Computed values

Ba₃Ga₂Si₂ (barium gallium silicide) (Immm, no. 71); r2SCAN meta-GGA; Ba 5d partial density of states at the Fermi level per eV per Ba atom 0.50; Ga 4s partial density of states at the Fermi level per eV per Ga atom 0.030; Ga 4p partial density of states at the Fermi level per eV per Ga atom 0.22; Si 3p partial density of states at the Fermi level per eV per Si atom 0.15
Fe3Cu (Cmmm); r2SCAN meta-GGA; interband imaginary permittivity ε″ at 0.5 eV 49; interband imaginary permittivity ε″ at 0.75 eV 34; interband imaginary permittivity ε″ at 1 eV 27; interband imaginary permittivity ε″ at 1.25 eV 21; interband imaginary permittivity ε″ at 1.5 eV 19; interband imaginary permittivity ε″ at 2 eV 17
Cd₂CoF₆ (cadmium cobalt fluoride) (P4₂/mnm, no. 136); r2SCAN+U; energy above hull (E_hull) 38 meV/atom; density 5.25 g/cm^3
intermetallic Sc₄IrPd₂Zn (R3̄m, no. 166); r2SCAN meta-GGA; N(EF) 0.54 per eV per atom